Computed values

[DFT (r2SCAN)] TlSbF6 [R-3]: crystal density = 5.66 g cm⁻³, formation energy ΔEcp relative to the most competing phases = -169 meV per atom, cohesive energy (E_coh) = 3.71 eV/atom
[DFT (r2SCAN)] CaNi2Zn3 [P6/mmm, No. 191]: crystal density = 6.36 g cm⁻³, formation energy ΔEcp relative to the most competing phases = -37 meV per atom, cohesive energy (E_coh) = 2.94 eV/atom, DOS at EF = 0.50 per eV per atom